{"formula": "LuMg2TaO6", "sg": "R3", "xc": "HSE06 hybrid DFT", "magnetic moment per atom [μB/atom]": 0.00}
{"formula": "YAu4In", "sg": "F-43m", "xc": "GGA-PBE", "magnetic moment per atom [μB/atom]": 0.00}
{"formula": "defect chalcopyrite HgAl2Se4", "sg": "I-4", "xc": "HSEsol", "magnetic moment per atom [μB/atom]": 0.00}
{"formula": "Sr2Gd2O5", "sg": "R-3m", "xc": "r2SCAN meta-GGA", "magnetic moment per atom [μB/atom]": 0.00}
{"formula": "KPdVF7", "sg": "C2/c", "xc": "r2SCAN+U", "magnetic moment per atom [μB/atom]": 0.00}
{"formula": "Cs2SiAs2", "sg": "Ibam", "xc": "r2SCAN meta-GGA", "magnetic moment per atom [μB/atom]": 0.00}
{"formula": "PdAuSn8", "sg": "C222", "xc": "r2SCAN meta-GGA", "magnetic moment per atom [μB/atom]": 0.00}
{"formula": "LiPbOBr", "sg": "Pnma", "xc": "r2SCAN+rVV10", "magnetic moment per atom [μB/atom]": 0.00}
{"formula": "BiRuSe", "sg": "P21/c", "xc": "r2SCAN+rVV10", "magnetic moment per atom [μB/atom]": 0.00}
{"formula": "Ti2SiO5", "sg": "I41/amd", "xc": "r2SCAN+U", "magnetic moment per atom [μB/atom]": 0.00}
{"formula": "Li5Cu2Al", "sg": "P4mm", "xc": "GGA-PBE", "magnetic moment per atom [μB/atom]": 0.00}
{"formula": "Na4SrSI4", "sg": "P4/nmm", "xc": "r2SCAN meta-GGA", "magnetic moment per atom [μB/atom]": 0.00}
{"formula": "vacancy-ordered double perovskite Rb2SnBr6", "sg": "Fm-3m", "xc": "vdW-DF-cx", "magnetic moment per atom [μB/atom]": 0.00}
{"formula": "Ba4CaCu2O6(CO3)", "sg": "Amm2", "xc": "r2SCAN meta-GGA", "magnetic moment per atom [μB/atom]": 0.00}
{"formula": "InGaTe2", "sg": "C2/m", "xc": "r2SCAN meta-GGA", "magnetic moment per atom [μB/atom]": 0.00}
{"formula": "Lu2Ag2In", "sg": "P4/mbm", "xc": "GGA-PBE", "magnetic moment per atom [μB/atom]": 0.00}
{"formula": "SrPd2Ge", "sg": "R-3m", "xc": "r2SCAN meta-GGA", "magnetic moment per atom [μB/atom]": 0.00}
{"formula": "UBeAl", "sg": "C2/m", "xc": "r2SCAN meta-GGA", "magnetic moment per atom [μB/atom]": 0.00}
{"formula": "Cd5Ni2O8", "sg": "Immm", "xc": "r2SCAN meta-GGA", "magnetic moment per atom [μB/atom]": 0.00}
{"formula": "SrCa4La2Hg", "sg": "P4/mmm", "xc": "r2SCAN meta-GGA", "magnetic moment per atom [μB/atom]": 0.32}
{"formula": "LiSmO2", "sg": "Pnma", "xc": "GGA-PBEsol", "remark": "4f moments left out", "magnetic moment per atom [μB/atom]": 0.00}
{"formula": "WBeSi", "sg": "Cmcm", "xc": "r2SCAN meta-GGA", "magnetic moment per atom [μB/atom]": 0.00}
{"formula": "Zr3Ti2Pt3", "sg": "P63/mcm", "xc": "r2SCAN meta-GGA", "magnetic moment per atom [μB/atom]": 0.00}
{"formula": "YBi", "sg": "Pm-3m", "xc": "r2SCAN meta-GGA", "magnetic moment per atom [μB/atom]": 0.04}
{"formula": "Au2ZnAl", "sg": "P4/mmm", "xc": "GGA-PBE", "magnetic moment per atom [μB/atom]": 0.00}
{"formula": "B2SO6", "sg": "I-42d", "xc": "GGA-PBE", "magnetic moment per atom [μB/atom]": 0.00}
{"formula": "TlGaSnSe4", "sg": "I222", "xc": "r2SCAN meta-GGA", "magnetic moment per atom [μB/atom]": 0.00}
{"formula": "chalcopyrite AgInS2", "sg": "I-42d", "xc": "HSEsol", "magnetic moment per atom [μB/atom]": 0.00}
{"formula": "CsTlTiO3", "sg": "P4/nmm", "xc": "HSEsol", "magnetic moment per atom [μB/atom]": 0.00}
{"formula": "sulvanite-type Cu3VTe4", "xc": "r2SCAN meta-GGA", "magnetic moment per atom [μB/atom]": 0.00}
{"formula": "TiCl", "sg": "C2/m", "xc": "r2SCAN+U+rVV10", "magnetic moment per atom [μB/atom]": 0.00}
{"formula": "SrCaMn2O4", "sg": "R-3m", "xc": "r2SCAN+U", "magnetic moment per atom [μB/atom]": 0.00}